With r2SCAN with HSE06 band edges, we obtain for the Cr_Mg defect in magnesium ditantalate (space group P42/mnm, tetragonal) a transition level above valence band (+1/0) of 3.95 eV and a transition level below conduction band (+1/0) of 0.45 eV.
With r²SCAN, we obtain for CuAlSeS (110) (space group Cc, monoclinic) (outermost layer Cu, subsurface Se and Cu and, on the other side, outermost layer Se, subsurface Al) a mean surface energy of 0.52 J/m² and a mean tensile surface stress averaged over directions of 0.2 N/m.
Calculations on the Co_Cu defect in La3CuO2S3 (space group Pnma, orthorhombic) with r2SCAN with HSE06 band edges (remark: further charges may be stable) yield a zero phonon line (hole capture at charge 0) of 1.05 eV, a relaxation energy (hole capture at charge 0) of 0.37 eV, a mean phonon energy (hole capture at charge 0) of 32 meV, a lower bound on the Huang Rhys factor (hole capture at charge 0) of 11.4, a classical barrier to nonradiative capture (hole capture at charge 0) of 0.32 eV and an emission peak if radiative (hole capture at charge 0) of 0.68 eV.
Calculations on the Se_Al defect in zinc aluminum selenide (space group I-4, tetragonal) (site 2b, x/a = 0, y/b = 0, z/c = 0.5) with r2SCAN with HSE06 band edges (remark: further charges may be stable) yield a transition level above valence band (-2/-3) of 2.86 eV and a transition level below conduction band (-2/-3) of 0.44 eV.
Calculations on Ge on Te's site in Ga2GeTe (space group I-42d) with r2SCAN+rVV10 with HSE06 band edges (remark: further charges may be stable) yield a unpaired electrons (charge -1) of 1 and a unpaired electrons (charge -2) of 0.00.
Calculations on the (010) surface of BaAu2SbAs (space group P21/m) (ending in BaAu2SbAs over BaAu2SbAs) with r2SCAN+rVV10 yield a work function of 4.01 eV.
With r2SCAN with HSE06 band edges, we obtain for the F_O defect in scheelite-type barium tungsten oxide (space group I41/a, tetragonal) a zero phonon line (hole capture at charge 0) of 4.27 eV, a relaxation energy (hole capture at charge 0) of 1.43 eV, a mean phonon energy (hole capture at charge 0) of 55 meV, a lower bound on the Huang Rhys factor (hole capture at charge 0) of 26.0, a classical barrier to nonradiative capture (hole capture at charge 0) of 1.41 eV and an emission peak if radiative (hole capture at charge 0) of 2.84 eV.
Calculations on the Cl_S defect in BaPt2S3 (space group P41212, tetragonal) (site 8b, x/a = 0.17, y/b = 0.26, z/c = 0.75) with DD-RSH-CAM yield a transition level above valence band (+1/0) of 1.82 eV, a transition level below conduction band (+1/0) of 0.67 eV, a transition level above valence band (0/-1) of 2.16 eV and a transition level below conduction band (0/-1) of 0.33 eV.
With r2SCAN+rVV10 with HSE06 band edges, we obtain for the Cl_S defect in PdGeS3 (space group C2/m, monoclinic) (4i site at (0.13, 0, 0.97)) a unpaired electrons (charge +1) of 0.00, a unpaired electrons (charge 0) of 1 and a unpaired electrons (charge -1) of 0.00.
With HSE, we obtain for the Al_Zr–V_O pair in ordered Hf0.5Zr0.5O2 (space group Pc, monoclinic) (modeled as an ordered alloy) a transition level above valence band (+2/+1) of 0.68 eV, a transition level below conduction band (+2/+1) of 4.90 eV, a transition level above valence band (+1/0) of 4.11 eV, a transition level below conduction band (+1/0) of 1.47 eV, a transition level above valence band (0/-1) of 4.35 eV and a transition level below conduction band (0/-1) of 1.23 eV.
With r2SCAN+rVV10, we obtain for Sc5AsTe5 (001) (space group C2/m, monoclinic) (outermost layer Te, subsurface Te and Sc) a work function of 5.13 eV.
With r²SCAN, we obtain for a random mixed crystal of CoRuMnSn (space group Fm-3m, cubic) a mixing energy of 28.5 meV/atom, an interaction parameter of 0.228 eV per shared site, a net spin moment of 1.08 μB/atom, a density of 9.75 g/cm³ and a volume above Vegard's law of 1.2 %.